First-principles data

HSE06@PBE run on LuNaO₂ (space group R3̄m) finished: theoretical Eg = 5.64 eV
GW (G0W0@PBE) run on ordered Mg₀.₅Zn₀.₅O (space group P4/mmm) finished: theoretical Eg = 3.07 eV [experiment: Mg0.5Zn0.5O (alloy): band gap = 4.5 eV (film, metastable solid solution)]
GGA-PBE run on ScInAsI (space group P6̄m2) finished: theoretical Eg = 0.00 eV
LDA (VWN) run on H₂SnMoO₆ (space group R3̄) finished: theoretical Eg = 1.64 eV